Relaxed structures from a DFT study of NH3 adsorbed on Rh(211) precovered with 1.7 acac per nm²

They can include metastable forms and reference structures, such as a clean host or a free molecule. Learned potentials proposed many of the starting structures, and made any amorphous part.

A slab (C15H24NO6Rh120), relaxed in rev-vdW-DF2 with the first 60 atoms held:
166
Lattice="13.4753 0 0 -2.6951 13.2031 0 0 0 25" pbc="T T F"
Rh 6.738 0 6
Rh -0.27 1.32 6
Rh 6.199 2.641 6
Rh -0.808 3.961 6
Rh 5.66 5.281 6
Rh -1.347 6.601 6
Rh 5.121 7.922 6
Rh -1.887 9.242 6
Rh 4.582 10.562 6
Rh -2.426 11.883 6
Rh 2.156 0.44 6.778
Rh 8.624 1.76 6.778
Rh 1.617 3.081 6.778
Rh 8.085 4.401 6.778
Rh 1.078 5.721 6.778
Rh 7.546 7.042 6.778
Rh 0.539 8.362 6.778
Rh 7.007 9.682 6.778
Rh 0 11.002 6.778
Rh 6.468 12.323 6.778
Rh 11.05 0.88 7.556
Rh 4.043 2.2 7.556
Rh 10.511 3.521 7.556
Rh 3.504 4.841 7.556
Rh 9.972 6.161 7.556
Rh 2.965 7.482 7.556
Rh 9.433 8.802 7.556
Rh 2.426 10.122 7.556
Rh 8.894 11.443 7.556
Rh 1.887 12.763 7.556
Rh 0 0 8.334
Rh 6.468 1.32 8.334
Rh -0.539 2.641 8.334
Rh 5.929 3.961 8.334
Rh -1.078 5.281 8.334
Rh 5.39 6.601 8.334
Rh -1.617 7.922 8.334
Rh 4.851 9.242 8.334
Rh -2.156 10.562 8.334
Rh 4.312 11.883 8.334
Rh 8.894 0.44 9.112
Rh 1.887 1.76 9.112
Rh 8.355 3.081 9.112
Rh 1.347 4.401 9.112
Rh 7.816 5.721 9.112
Rh 0.808 7.042 9.112
Rh 7.277 8.362 9.112
Rh 0.27 9.682 9.112
Rh 6.738 11.002 9.112
Rh -0.269 12.323 9.112
Rh 4.312 0.88 9.89
Rh 10.78 2.2 9.89
Rh 3.773 3.521 9.89
Rh 10.241 4.841 9.89
Rh 3.234 6.161 9.89
Rh 9.702 7.482 9.89
Rh 2.695 8.802 9.89
Rh 9.163 10.122 9.89
Rh 2.156 11.443 9.89
Rh 8.624 12.763 9.89
Rh 6.182 2.637 10.643
Rh 12.114 6.596 10.646
Rh 11.569 9.239 10.647
Rh 4.031 13.197 10.646
Rh 13.185 1.315 10.654
Rh 12.639 3.958 10.656
Rh 5.633 5.28 10.654
Rh 5.095 7.917 10.653
Rh 4.559 10.557 10.656
Rh 11.024 11.882 10.657
Rh 2.134 0.439 11.393
Rh 8.614 1.75 11.412
Rh 1.584 3.076 11.403
Rh 8.068 4.395 11.391
Rh 1.052 5.709 11.409
Rh 7.521 7.04 11.392
Rh 0.527 8.361 11.395
Rh 6.98 9.682 11.396
Rh -0.028 10.999 11.395
Rh 6.441 12.324 11.43
Rh 11.048 0.873 12.203
Rh 4.034 2.208 12.199
Rh 10.515 3.534 12.238
Rh 3.506 4.816 12.246
Rh 9.978 6.169 12.181
Rh 2.966 7.466 12.207
Rh 9.429 8.809 12.209
Rh 2.428 10.146 12.215
Rh 8.896 11.433 12.243
Rh 1.89 12.769 12.176
Rh 0.015 0.005 13.036
Rh 6.487 1.333 12.984
Rh -0.541 2.645 13.026
Rh 5.946 3.96 13.003
Rh 12.386 5.289 13.038
Rh 5.399 6.6 13.036
Rh -1.582 7.933 12.995
Rh 4.846 9.233 13.038
Rh -2.151 10.564 13.011
Rh 4.3 11.882 13.023
Rh 1.859 1.759 13.69
Rh 8.351 3.101 13.68
Rh 1.325 4.394 13.705
Rh 7.791 5.722 13.669
Rh 0.794 7.044 13.698
Rh 7.243 8.357 13.686
Rh 0.275 9.693 13.695
Rh 6.71 10.963 13.686
Rh -0.293 12.316 13.681
Rh 8.868 0.451 13.76
Rh 4.308 0.864 14.423
Rh 9.715 7.475 14.437
Rh 2.642 8.786 14.417
Rh 10.778 2.202 14.452
Rh 3.786 3.479 14.482
Rh 10.182 4.86 14.504
Rh 3.18 6.167 14.471
Rh 9.148 10.089 14.484
Rh 2.113 11.44 14.517
Rh 8.562 12.743 14.489
O 8.353 0.21 15.825
H 7.008 3.14 16.167
H -0.98 9.39 16.228
H 6.207 0.938 16.289
C 5.148 1.221 16.337
H -1.94 10.897 16.286
O 10.83 1.841 16.424
H 5.936 4.551 16.401
O 9.816 5.388 16.429
H 11.5 7.285 16.434
C 10.475 7.669 16.417
O 2.03 12.082 16.444
C 4.222 0.119 16.501
C 11.339 0.628 16.513
H -0.063 1.184 16.481
C 4.906 2.654 16.451
H 7.319 6.327 16.544
C 9.436 6.662 16.497
C 10.353 9.109 16.497
C 6.372 12.631 16.515
C 7.825 12.628 16.514
O 3.722 3.195 16.592
N 3.178 6.033 16.602
O 9.228 9.756 16.572
C 6.121 3.512 16.704
C -1.844 9.884 16.699
H -0.523 12.737 16.696
H 3.407 5.055 16.859
H 2.252 6.269 16.971
H 3.862 6.67 17.019
H 8.278 11.769 17.019
C 12.737 0.55 17.075
H 2.479 1.266 17.074
C 8.074 6.914 17.088
H 7.813 7.979 17.054
H 6.028 10.626 17.146
H 10.421 12.724 17.086
C 2.873 0.246 17.154
H 4.583 11.692 17.253
C 5.669 11.639 17.399
H 6.352 3.488 17.785
H -1.649 9.962 17.785
H 12.726 0.942 18.107
H 8.083 6.57 18.137
H 0.28 13.185 18.223
H 5.926 11.815 18.456

A slab (C15H24NO6Rh120), relaxed in rev-vdW-DF2 with the first 60 atoms held:
166
Lattice="13.4753 0 0 -2.6951 13.2031 0 0 0 25" pbc="T T F"
Rh 6.738 0 6
Rh -0.27 1.32 6
Rh 6.199 2.641 6
Rh -0.808 3.961 6
Rh 5.66 5.281 6
Rh -1.347 6.601 6
Rh 5.121 7.922 6
Rh -1.887 9.242 6
Rh 4.582 10.562 6
Rh -2.426 11.883 6
Rh 2.156 0.44 6.778
Rh 8.624 1.76 6.778
Rh 1.617 3.081 6.778
Rh 8.085 4.401 6.778
Rh 1.078 5.721 6.778
Rh 7.546 7.042 6.778
Rh 0.539 8.362 6.778
Rh 7.007 9.682 6.778
Rh 0 11.002 6.778
Rh 6.468 12.323 6.778
Rh 11.05 0.88 7.556
Rh 4.043 2.2 7.556
Rh 10.511 3.521 7.556
Rh 3.504 4.841 7.556
Rh 9.972 6.161 7.556
Rh 2.965 7.482 7.556
Rh 9.433 8.802 7.556
Rh 2.426 10.122 7.556
Rh 8.894 11.443 7.556
Rh 1.887 12.763 7.556
Rh 0 0 8.334
Rh 6.468 1.32 8.334
Rh -0.539 2.641 8.334
Rh 5.929 3.961 8.334
Rh -1.078 5.281 8.334
Rh 5.39 6.601 8.334
Rh -1.617 7.922 8.334
Rh 4.851 9.242 8.334
Rh -2.156 10.562 8.334
Rh 4.312 11.883 8.334
Rh 8.894 0.44 9.112
Rh 1.887 1.76 9.112
Rh 8.355 3.081 9.112
Rh 1.347 4.401 9.112
Rh 7.816 5.721 9.112
Rh 0.808 7.042 9.112
Rh 7.277 8.362 9.112
Rh 0.27 9.682 9.112
Rh 6.738 11.002 9.112
Rh -0.269 12.323 9.112
Rh 4.312 0.88 9.89
Rh 10.78 2.2 9.89
Rh 3.773 3.521 9.89
Rh 10.241 4.841 9.89
Rh 3.234 6.161 9.89
Rh 9.702 7.482 9.89
Rh 2.695 8.802 9.89
Rh 9.163 10.122 9.89
Rh 2.156 11.443 9.89
Rh 8.624 12.763 9.89
Rh 6.183 2.639 10.644
Rh 12.116 6.596 10.646
Rh 5.099 7.916 10.647
Rh 11.569 9.238 10.647
Rh 4.031 13.199 10.647
Rh 13.187 1.315 10.652
Rh 12.642 3.958 10.653
Rh 5.64 5.281 10.654
Rh 4.56 10.557 10.655
Rh 11.024 11.882 10.656
Rh 2.133 0.441 11.392
Rh 8.613 1.75 11.411
Rh 1.578 3.084 11.424
Rh 8.069 4.394 11.392
Rh 1.049 5.699 11.432
Rh 7.521 7.04 11.392
Rh 0.524 8.362 11.393
Rh 6.98 9.682 11.397
Rh -0.028 11 11.395
Rh 6.441 12.324 11.431
Rh 11.047 0.871 12.199
Rh 4.036 2.211 12.191
Rh 10.514 3.533 12.234
Rh 3.496 4.806 12.232
Rh 9.975 6.169 12.181
Rh 2.965 7.476 12.179
Rh 9.428 8.807 12.209
Rh 2.427 10.157 12.213
Rh 8.896 11.43 12.243
Rh 1.89 12.769 12.173
Rh 6.485 1.334 12.986
Rh 12.925 2.631 13.002
Rh 5.943 3.958 13.012
Rh 12.374 5.294 13.021
Rh 5.394 6.597 13.042
Rh -1.583 7.936 12.995
Rh 4.844 9.233 13.034
Rh -2.15 10.561 13.011
Rh 4.304 11.883 13.024
Rh -2.679 13.201 13.033
Rh 1.863 1.744 13.68
Rh 8.354 3.1 13.683
Rh 7.785 5.721 13.67
Rh 0.801 7.053 13.693
Rh 7.242 8.354 13.686
Rh 0.287 9.694 13.699
Rh 6.71 10.96 13.688
Rh -0.292 12.31 13.682
Rh 8.868 0.452 13.76
Rh 1.304 4.396 13.817
Rh 4.296 0.868 14.412
Rh 3.194 6.194 14.416
Rh 9.721 7.473 14.44
Rh 2.656 8.776 14.419
Rh 10.777 2.2 14.45
Rh 3.787 3.491 14.485
Rh 10.184 4.857 14.498
Rh 9.145 10.086 14.485
Rh 2.124 11.449 14.522
Rh 8.56 12.744 14.491
O 8.37 0.276 15.828
H -0.14 3.587 15.918
N 0.691 4.188 15.857
H 0.452 5.105 16.246
H -0.945 9.373 16.246
H -1.899 10.884 16.232
H 6.176 1.15 16.275
C 5.096 1.34 16.318
H 6.764 3.484 16.282
H 0.075 0.888 16.398
O 11.024 1.825 16.409
H 1.463 3.78 16.4
O 9.899 5.381 16.436
H 11.541 7.3 16.415
C 10.511 7.671 16.41
O 2.16 12.166 16.426
C 4.266 0.165 16.498
C 11.428 0.567 16.491
C 4.725 2.755 16.46
C 9.489 6.649 16.501
C 10.382 9.11 16.494
C 7.824 12.63 16.512
O 3.489 3.18 16.552
H 7.382 6.256 16.57
O 9.257 9.755 16.572
C 6.372 12.723 16.559
H 5.535 4.74 16.656
C -1.814 9.887 16.685
H -0.425 12.627 16.731
C 5.839 3.701 16.84
C 12.819 0.385 17.049
H 7.833 7.93 17.043
H 8.23 11.75 17.02
H 2.455 1.173 17.112
C 8.125 6.875 17.094
H 10.394 12.528 17.135
C 2.925 0.185 17.178
H 5.917 10.791 17.323
H 4.563 11.964 17.436
C 5.648 11.84 17.535
H -1.635 10.004 17.769
H 6.059 3.58 17.916
H 12.866 0.853 18.049
H 8.149 6.553 18.151
H 0.375 13.128 18.242
H 5.976 12.05 18.566

A slab (C15H24NO6Rh120), relaxed in rev-vdW-DF2 with the first 60 atoms held:
166
Lattice="13.4753 0 0 -2.6951 13.2031 0 0 0 25" pbc="T T F"
Rh 6.738 0 6
Rh -0.27 1.32 6
Rh 6.199 2.641 6
Rh -0.808 3.961 6
Rh 5.66 5.281 6
Rh -1.347 6.601 6
Rh 5.121 7.922 6
Rh -1.887 9.242 6
Rh 4.582 10.562 6
Rh -2.426 11.883 6
Rh 2.156 0.44 6.778
Rh 8.624 1.76 6.778
Rh 1.617 3.081 6.778
Rh 8.085 4.401 6.778
Rh 1.078 5.721 6.778
Rh 7.546 7.042 6.778
Rh 0.539 8.362 6.778
Rh 7.007 9.682 6.778
Rh 0 11.002 6.778
Rh 6.468 12.323 6.778
Rh 11.05 0.88 7.556
Rh 4.043 2.2 7.556
Rh 10.511 3.521 7.556
Rh 3.504 4.841 7.556
Rh 9.972 6.161 7.556
Rh 2.965 7.482 7.556
Rh 9.433 8.802 7.556
Rh 2.426 10.122 7.556
Rh 8.894 11.443 7.556
Rh 1.887 12.763 7.556
Rh 0 0 8.334
Rh 6.468 1.32 8.334
Rh -0.539 2.641 8.334
Rh 5.929 3.961 8.334
Rh -1.078 5.281 8.334
Rh 5.39 6.601 8.334
Rh -1.617 7.922 8.334
Rh 4.851 9.242 8.334
Rh -2.156 10.562 8.334
Rh 4.312 11.883 8.334
Rh 8.894 0.44 9.112
Rh 1.887 1.76 9.112
Rh 8.355 3.081 9.112
Rh 1.347 4.401 9.112
Rh 7.816 5.721 9.112
Rh 0.808 7.042 9.112
Rh 7.277 8.362 9.112
Rh 0.27 9.682 9.112
Rh 6.738 11.002 9.112
Rh -0.269 12.323 9.112
Rh 4.312 0.88 9.89
Rh 10.78 2.2 9.89
Rh 3.773 3.521 9.89
Rh 10.241 4.841 9.89
Rh 3.234 6.161 9.89
Rh 9.702 7.482 9.89
Rh 2.695 8.802 9.89
Rh 9.163 10.122 9.89
Rh 2.156 11.443 9.89
Rh 8.624 12.763 9.89
Rh 13.191 1.321 10.649
Rh 12.652 3.953 10.645
Rh 12.11 6.596 10.647
Rh 5.104 7.915 10.642
Rh 11.568 9.24 10.646
Rh 4.559 10.562 10.649
Rh 11.027 11.887 10.65
Rh 6.177 2.634 10.653
Rh 5.637 5.276 10.652
Rh 4.019 13.202 10.659
Rh 2.132 0.448 11.422
Rh 8.6 1.758 11.397
Rh 1.592 3.076 11.449
Rh 8.053 4.393 11.395
Rh 1.059 5.704 11.416
Rh 7.518 7.032 11.397
Rh 0.518 8.36 11.387
Rh 6.988 9.677 11.389
Rh -0.03 11.007 11.397
Rh 6.445 12.315 11.398
Rh 11.053 0.883 12.183
Rh 4.035 2.198 12.206
Rh 10.502 3.551 12.203
Rh 3.484 4.848 12.245
Rh 9.968 6.154 12.21
Rh 2.967 7.486 12.175
Rh 9.433 8.796 12.194
Rh 2.423 10.13 12.208
Rh 8.911 11.416 12.215
Rh 1.893 12.754 12.244
Rh 13.474 0.001 13.019
Rh 6.482 1.328 13.035
Rh 12.926 2.643 13.013
Rh 5.933 3.958 13.023
Rh -1.075 5.288 12.984
Rh 5.381 6.607 13.03
Rh -1.611 7.929 13.013
Rh 4.871 9.259 12.993
Rh 11.315 10.559 13.019
Rh 4.332 11.891 13.02
Rh 8.887 0.446 13.695
Rh 8.354 3.094 13.703
Rh 7.773 5.707 13.683
Rh 0.781 7.057 13.659
Rh 7.228 8.365 13.676
Rh 0.239 9.677 13.679
Rh 6.757 10.998 13.698
Rh -0.288 12.287 13.685
Rh 1.86 1.75 13.759
Rh 1.309 4.424 13.793
Rh 10.73 2.175 14.413
Rh 3.815 3.531 14.442
Rh 9.604 7.465 14.442
Rh 2.694 8.791 14.436
Rh 8.573 12.776 14.42
Rh 4.281 0.858 14.482
Rh 10.271 4.836 14.506
Rh 3.228 6.207 14.47
Rh 9.147 10.115 14.503
Rh 2.146 11.404 14.484
N 0.771 4.347 15.843
O 1.445 1.506 15.87
H -0.223 4.566 15.989
H 0.981 3.396 16.178
H 5.37 10.708 16.198
O 11.21 5.124 16.348
H -1.887 12.234 16.274
C 2.239 0.64 16.383
H 6.339 2.92 16.445
O 3.701 3.266 16.438
H 1.351 5.028 16.355
O 2.7 6.652 16.405
C 10.283 7.308 16.437
H 11.317 7.67 16.383
O 9.627 9.596 16.427
H 4.411 12.195 16.449
C 4.343 2.121 16.541
H 0.211 7.543 16.477
C 2.323 7.932 16.476
C 9.258 8.325 16.54
H 4.389 8.549 16.511
C 3.365 8.937 16.451
C 3.246 10.38 16.52
C 3.66 0.845 16.561
C 10.147 5.854 16.594
O 2.12 11.029 16.567
H 7.357 7.231 16.68
C 4.525 11.147 16.754
H 8.037 5.363 16.922
H 7.267 9.001 16.868
H 0.646 9.227 16.93
C -1.068 12.579 16.924
H 4.195 0.02 17.039
H 6.271 1.216 16.987
C 5.768 2.19 17.038
C 0.938 8.173 17.014
C 7.865 8.109 17.094
H -0.324 11.783 17.064
H 9.213 4.105 17.373
C 9.026 5.186 17.362
H 4.768 11.111 17.831
H -1.512 12.817 17.908
H 5.756 2.536 18.087
H 0.92 7.878 18.079
H 7.919 7.995 18.192
H 9.009 5.56 18.4
